At the r²SCAN+rVV10 level, MoCl5 adsorbed on a full inhibitor layer of imidazole (bound by imidazole → C3H3N2* + ½ H2; 3.9 per nm²), less one molecule per cell, on clean TiN(100) surface (1.78 nm² cell) (remark: not checked against measurements; the inhibitors move aside, over an unknown barrier) shows a non-dissociative adsorption energy (negative if bound) of -4.78 eV. According to optB88-vdW//r²SCAN+rVV10, the reaction [C4H9S]* + SiH3(NSi2H6) → NSi2H6* + [C4H9S]SiH3 at a full inhibitor layer of butanethiol (bound by BuSH → C4H9S* + ½ H2; 6.1 per nm²) on clean (111) facet of Cu (1.48 nm² cell) (remark: not checked against measurements; a surface atom is drawn up, over an unknown barrier; from a constrained structure, not a true saddle) has a transition-state energy relative to the separated reactants of 4.77 eV and an activation barrier from the adsorbed state of 5.25 eV. At the transition-state theory on optB88-vdW//r²SCAN+rVV10 level, the reaction [C6H6N]* + HfCl4 → Cl* + [C6H6N]HfCl3 at a full inhibitor layer of aniline (bound by aniline → C6H6N* + H*; 2.7 per nm²) on bare amorphous Al2O3 (1.11 nm² cell, gas at 10 Pa) (remark: not checked against measurements; from a constrained structure, not a true saddle; one patch of a glass that a learned potential made; the products lie above the transition state; with estimated vibrations) shows a common logarithm of the net per-site reaction rate in s⁻¹ at 150 °C, competition from other reactions ignored of -0.3, a common logarithm of the net per-site reaction rate in s⁻¹ at 250 °C, competition from other reactions ignored of 1.6 and a common logarithm of the net per-site reaction rate in s⁻¹ at 350 °C, competition from other reactions ignored of 2.2. At the transition-state theory on rev-vdW-DF2//r²SCAN+rVV10 level, the reaction Ru(tmm)(CO)3 → C7H5O3Ru* + H* (by C-H scission; Ru(tmm)(CO)3 = tricarbonyl(trimethylenemethane)ruthenium) at a full inhibitor layer of butylsilane (bound by SiH3(nBu) → SiC4H10* + H2; 6.3 per nm²), less one molecule per cell, on clean (0001) facet of Ru (1.57 nm² cell, gas at 10 Pa) (remark: not checked against measurements; from a constrained structure, not a true saddle; the final products' energy is unknown; the inhibitors move aside, over an unknown barrier; the reference layer relaxed to a lower form; with estimated vibrations) shows a common logarithm of the net per-site reaction rate in s⁻¹ at 150 °C, competition from other reactions ignored of -55.9, a common logarithm of the net per-site reaction rate in s⁻¹ at 250 °C, competition from other reactions ignored of -45.5 and a common logarithm of the net per-site reaction rate in s⁻¹ at 350 °C, competition from other reactions ignored of -38.3. According to optB88-vdW//r²SCAN+rVV10, B2H6 adsorbed on Si0.5Ge0.5(100)-(2×1):H (1 H per dimer atom) (1.22 nm² cell) (remark: not checked against measurements; one random arrangement of the alloy) has a non-dissociative adsorption energy (negative if bound) of -0.28 eV. According to rev-vdW-DF2//r²SCAN+rVV10, the reaction RuO4 → RuO3* + O* on clean (111) facet of Rh (0.99 nm² cell) (remark: not checked against measurements; its electronic state is in doubt; r2SCAN+rVV10's magnetism here may be an artefact) has a ΔE_rxn (separated reactants → adsorbed products, surface annealed) of -3.61 eV. At the ωB97M-V//r²SCAN+rVV10 level, H2 adsorbed on amorphous HfO2 with 6.7 OH per nm², carrying the product of O-H* + Ru(EtCp)(NC4H4) → O-Ru(EtCp)* + pyrrole (1.19 nm² cell) (remark: not checked against measurements; one patch of a glass that a learned potential made) shows a non-dissociative adsorption energy (negative if bound) of -0.14 eV. At the transition-state theory on r²SCAN+rVV10 level, the reaction [C4H9S]* + Hf(MeCp)2Me(OMe) → Me* + [C4H9S]Hf(MeCp)2(OMe) (Hf(MeCp)2Me(OMe) = methoxo(methyl)bis(methylcyclopentadienyl)hafnium) at a full inhibitor layer of butanethiol (bound by BuSH → C4H9S* + ½ H2; 6.1 per nm²) on clean (110) facet of W (1.48 nm² cell, gas at 10 Pa) (remark: not checked against measurements; an inhibitor lifts off the surface, over an unknown barrier; from a constrained structure, not a true saddle; with estimated vibrations) shows a log10 of the prefactor of the reaction from the adsorbed state in s⁻¹ at 250 °C of 9.7 and a common logarithm of the forward reaction rate coefficient (per second, from the adsorbed state) at 250 °C of -72.7.